DFT-LDA gives a (001)-oriented monoclinic hafnium oxide surface (P2₁/c) (slab thickness = 13.1 Å) (remark: doubtful: it includes the strain energy of another functional's geometry) a γ_surf of 2.00 J/m2.